1. gas-phase insertion reaction of SiF2 with MoOCl3 giving MoO(SiClF2)Cl2: PBE0-D3(BJ)//ωB97X-D3(BJ) (remark: the same calculation in ωB97M-V missed its lab check on transition metals' reaction enthalpies) ΔH_rxn at 298 K -175.6 kJ mol⁻¹
2. gas-phase reaction of Al(CH3CH(CH3)O)(CH3)2 with CH3SH to form Al(CH3CH(CH3)O)(CH3S)(CH3) and CH4: PBE0-D3(BJ)//ωB97X-D3(BJ) ΔH_rxn at 298 K -107.9 kJ mol⁻¹
3. In(CH3)3 + CH3C(O)OH → In(CH3C(O)O)(CH3)2 + CH4 (protonolysis, gas phase): ωB97M-V//ωB97X-D3(BJ) ΔH_rxn at 298 K -161.1 kJ mol⁻¹, ΔGr at 1 bar and 100 °C -144.8 kJ mol⁻¹, ΔGr at 1 bar and 200 °C -140.3 kJ mol⁻¹, ΔGr at 1 bar and 300 °C -135.7 kJ mol⁻¹, ΔGr at 1 bar and 400 °C -131.0 kJ mol⁻¹
4. reaction of Ti(NH2)3Cl with NH3 to form Ti(NH2)4 and HCl in the gas phase: r²SCAN-D4//ωB97X-D3(BJ) (remark: the same calculation in ωB97M-V missed its lab check on transition metals' reaction enthalpies) ΔH_rxn at 298 K 107.0 kJ mol⁻¹
5. gas-phase oxidative-addition pathway from PtCl2(CO)2 + HF to PtHCl2F(CO)2: PW6B95-D3(BJ)//ωB97X-D3(BJ) (remark: the same calculation in ωB97M-V missed its lab check on transition metals' reaction enthalpies) ΔH_rxn at 298 K 182.0 kJ mol⁻¹
6. the gas-phase reaction Ru(dmpd)2 + Si(NH2)4 → Ru(dmpd)(NH2) + Si(NH2)3(CH(C(CH2)(CH3))2), second reactant: a molecular model of an amino group; surface modeled: silicon nitride; dmpd: 2,4-dimethylpentadienyl: PW6B95-D3(BJ)//ωB97X-D3(BJ) (remark: not checked against measurements) ΔH_rxn at 298 K 247.2 kJ mol⁻¹
7. reaction of Nb(CH3O)5 with HI to form Nb(CH3O)4I and CH3OH in the gas phase: PW6B95-D3(BJ)//ωB97X-D3(BJ) (remark: the same calculation in ωB97M-V missed its lab check on transition metals' reaction enthalpies) ΔH_rxn at 298 K -36.8 kJ mol⁻¹
8. gas-phase reaction NiCp2 + HF → NiCpF + CpH: CCSD(T)//PBE0-D3(BJ) (remark: not checked against measurements; the program warned about an electronic state) enthalpy of reaction at 298 K 82.7 kJ mol⁻¹
9. gas-phase reaction Ru(chd)(CO)2 + SiH3NHSiH3 → RuH(N(SiH3)2)(chd)(CO)2, second reactant: a molecular model of an imide bridge; surface modeled: silicon nitride; chd: 1,3-cyclohexadiene: PBE0-D3(BJ)//ωB97X-D3(BJ) (remark: not checked against measurements; the new group bends back onto the metal, which a surface may not allow; a species has a lower, rearranged form; an atom bridges the metal and another atom in the product) ΔH_rxn at 298 K -21.5 kJ mol⁻¹
10. gas-phase ligand exchange Cu(dmap)2 + BCl3 → Cu(dmap)Cl + BCl2OCH(CH2N(CH3)2)(CH3), dmap: 1-dimethylamino-2-propoxide: PBE0-D3(BJ)//ωB97X-D3(BJ) (remark: not checked against measurements) ΔH_rxn at 298 K -132.8 kJ mol⁻¹
11. RhF6 + CH3C(O)OH → Rh(CH3C(O)O)F5 + HF (protonolysis, gas phase): PBE0-D3(BJ)//ωB97X-D3(BJ) (remark: the same calculation in ωB97M-V missed its lab check on transition metals' reaction enthalpies) ΔH_rxn at 298 K -80.0 kJ mol⁻¹
12. gas-phase protolysis Pt(MeCp)(CH3)3 + HBr → Pt(MeCp)(CH3)2Br + CH4: PBE0-D3(BJ)//ωB97X-D3(BJ) (remark: the same calculation in ωB97M-V missed its lab check on transition metals' reaction enthalpies) ΔH_rxn at 298 K -102.3 kJ mol⁻¹